Computed values

At the r²SCAN level, ZnCdO2 (#36) shows a computed energy band gap of 0.35 eV.
At the r²SCAN level, Ga4PdSr2Ge3 (#115) shows a spectral reflectance R(λ) at 450 nm of 56 %, a spectral reflectance R(λ) at 550 nm of 59 %, a spectral reflectance R(λ) at 633 nm of 59 % and a spectral reflectance R(λ) at 650 nm of 58 %.